Relaxed structures from a DFT study of the aqueous cleavage of the Si-C bond of SiF3-CH3 (a cluster model of a low-k organosilicate) by F⁻; 1 further explicit water

They can include metastable forms and fragments. Learned potentials proposed many of the starting structures.

The reactants' complex (1 C, 4 F, 5 H, 1 O and 1 Si atoms, charge -1, singlet), relaxed in B3LYP-D4 in a continuum of water:
12
pbc="F F F"
F 1.363 -0.425 -1.449
Si 0.67 0.916 -0.918
F 1.576 1.425 0.298
F 0.924 1.987 -2.083
C -1.083 0.724 -0.501
F -1.409 -1.492 1.928
O 1.061 -1.613 1.575
H -1.206 -0.014 0.311
H -1.495 1.692 -0.175
H -1.641 0.384 -1.388
H 1.194 -2.01 0.703
H 0.046 -1.572 1.699

The products' complex (1 C, 4 F, 5 H, 1 O and 1 Si atoms, charge -1, singlet), relaxed in B3LYP-D4 in a continuum of water:
12
pbc="F F F"
F -1.653 2.719 1.162
Si -1.031 1.327 0.557
F -1.215 -0.001 1.502
F -2.511 0.992 -0.184
C 1.119 -1.885 -0.514
F 0.439 1.659 1.349
O -0.287 1.285 -0.928
H 1.366 -1.298 0.383
H 1.552 -1.398 -1.399
H 1.529 -2.9 -0.415
H 0.026 -1.937 -0.624
H 0.668 1.435 -0.889

An intermediate (1 C, 4 F, 5 H, 1 O and 1 Si atoms, charge -1, singlet), relaxed in B3LYP-D4 in a continuum of water:
12
pbc="F F F"
F 0.082 -1.649 -1.755
Si 0.078 -0.423 -0.565
F -0.625 -1.481 0.487
F -0.146 0.816 0.65
C 1.92 -0.154 -0.59
F -0.94 0.453 -1.525
O -2.586 1.233 1.8
H 2.46 -0.935 -1.144
H 2.32 -0.097 0.434
H 2.132 0.817 -1.07
H -1.712 1.067 1.388
H -2.981 0.353 1.89

An intermediate (1 C, 4 F, 5 H, 1 O and 1 Si atoms, charge -1, singlet), relaxed in B3LYP-D4 in a continuum of water:
12
pbc="F F F"
F -2.137 -0.839 0.592
Si -0.538 -0.567 0.179
F -0.814 -0.487 -1.513
F 0.078 -0.772 1.763
C -0.481 1.325 0.313
F -0.175 -2.209 -0.064
O 1.698 -0.463 -0.401
H -1.293 1.772 -0.284
H 0.465 1.753 -0.055
H -0.608 1.656 1.356
H 1.856 0.16 -1.129
H 1.948 -1.33 -0.757

An intermediate (1 C, 4 F, 5 H, 1 O and 1 Si atoms, charge -1, singlet), relaxed in B3LYP-D4 in a continuum of water:
12
pbc="F F F"
F 1.734 -0.741 -0.616
Si 0.163 -0.004 -0.593
F -1.28 0.924 -0.582
F 0.399 0.441 -2.169
C -0.681 -1.63 -0.237
F -0.307 2.918 1.793
O 0.736 1.036 0.633
H -1.778 -1.562 -0.244
H -0.367 -2.391 -0.969
H -0.363 -1.995 0.755
H 1.643 0.857 0.923
H 0.1 2.148 1.307
